crystal  symmetry  case  method  remark  result
Ti2In  Cmcm, #63  Mg-on-In substitution, 1 in 12  r²SCAN+SOC  -  density of states within about 0.4 eV of the Fermi level 1.015 states/eV per atom
BeCN2  I-4m2  B substituting for C, 1 in 9  HSE  -  theoretical widest gap near the Fermi level 4.744 eV; theoretical gap between filled and empty levels 0.000 eV
Ag2HfCl6  -  Zn-on-Ag substitution in a sheet, 1 in 8  BEEF-vdW  doubtful: it includes the strain energy of another functional's geometry  substitution energy 0.58 eV
(100)-oriented In5N2P2Sb surface  I-4m2, #119  5.9 Å film  HISS  doubtful: it includes the strain energy of another functional's geometry  surface energy 0.69 J/m²
(010)-oriented Ca3Al2Si2 surface  Immm, #71  11.1 Å film  v2-sregTM  -  work function 3.54 eV
4H-Ag  -  substitutional Sb dopant (site 1 of 2), 1 in 36  AM05  doubtful: it includes the strain energy of another functional's geometry  substitution energy -0.14 eV
(010)-oriented RbLiCdS2 surface  C2/m, #12  8.4 Å film  GGA-PBEsol  -  theoretical band gap 1.92 eV
Y3CuAl3Ge2  P-62m, #189  -  GGA-PBEsol  -  energy of formation -0.72 eV per atom
(110)-oriented SrSiAs2 surface  I-42d, #122  10.1 Å film  N12-SX  -  electron affinity 2.56 eV
(11-20)-oriented VPd2Au surface  R3m, #160  5.5 Å film  r²SCAN  doubtful  mean distance to the nearest neighbour 2.577 Å; distance between the film's outermost nuclei 4.124 Å; shortest distance between two atoms 2.489 Å
(100)-oriented SrSnS2F surface  P4/nmm, #129  5.8 Å film  GGA-PBEsol  -  work function 4.87 eV
MgHgZn2Te4  I-4, #82  -  M05-2X  -  theoretical widest gap near the Fermi level 4.056 eV; theoretical gap between filled and empty levels 4.056 eV
YRu4Sn6  I-42m, #121  Bi-on-Sn substitution (site 1 of 2), 1 in 18  GGA-PBEsol  -  density of states within about 0.4 eV of the Fermi level 0.522 states/eV per atom
(0001)-oriented YGa3 surface  R-3m, #166  9.2 Å film  r²SCAN  -  density of states within about 0.2 eV of the Fermi level 0.662 states/eV per atom
Li4OsH6  R-3c, #167  Rh-on-Os substitution, 1 in 4  MS1  -  substitution energy 0.38 eV
AuGeTe4  -  (100)-cut slab, about 10 Å thick (on the ordered crystal's own axes), with S for the outermost Te  GGA-PBEsol  -  work function 5.78 eV